Calculations on a (010)-oriented Pb3Se2SnTe2 surface [Cm] (6.6 Å film) with LDA yield an ionization potential of 4.8 eV.
Calculations on Ir substituting for Si (IrSi) in CdI2-type silicon(IV) sulfide (1 in 9) with rVV10 (remark: doubtful) yield a substitution energy of 0.2 eV.
Calculations on the (100) surface of InAlS2 [C2] (15.0 Å film) with r²SCAN (remark: doubtful: this method may have relaxed the cell to another structure than the given one) yield a surface energy of 0.1 J/m².
With HSE, we obtain for the (100) surface of NaNiO2 [Pmmn] (5.6 Å film) (remark: doubtful: it includes the strain energy of another functional's geometry) a surface energy of 1.1 J/m².
With MACE-MPA-0 (machine-learned potential), we obtain for ordered Ta0.25Nb0.75Co2Al [Pm-3m] a bulk modulus of 217 GPa.
Calculations on a (0001) slab of Pd3Rh2 (about 11 Å thick ({111} on the underlying cubic axes), with Cu for the outermost Rh) with HSE yield a theoretical band gap of 0.0 eV.
Calculations on a neutral Li interstitial in ZrTi2Sn2S10 [P3m1] (45-atom cell) with r²SCAN+rVV10 (remark: doubtful) yield a theoretical widest gap near the Fermi level of 0.427 eV.
Calculations on CdAl4Sb4Se [Cm] with GGA-PBEsol yield a lattice constant a of 7.529 Å, a lattice constant b of 4.366 Å, a lattice constant c of 17.87 Å, a density of 4.490 g/cm³, a mean distance to the nearest neighbour of 2.617 Å and a mean distance from Sb to its 4 nearest neighbours of 2.672 Å.
With r²SCAN, we obtain for a (10-10)-oriented Al3Ca3PtSn2 surface [P-62m] (18.8 Å film) a density of states within about 0.2 eV of the Fermi level of 0.441 states/eV per atom.
Calculations on Ga2NiRh3 [P-3m1] with HSE yield a net magnetic moment of 0.3 μB per atom.
Calculations on HfNi3Zn2 [P-3m1] with GGA-PBEsol yield a density of states within about 0.4 eV of the Fermi level of 0.592 states/eV per atom.
With GGA-PBEsol, we obtain for Hf6GaSb2 [P-62m] a bulk modulus of 131 GPa.